Simulation summary

1. B4 Ca2 Pt2 Rh3 in Fmmm, #69: PBEsol E_f -0.59 eV per atom